DFT results

| crystal | theory | valence offset (film less substrate) [eV] | conduction offset (film less substrate) [eV] |
|---|---|---|---|
| Ga2AsP(001) [zincblende (100)]/La2Sn2O7(100) interface | r²SCAN+rVV10 with HSE06 band edges | 3.04 | 0.362 |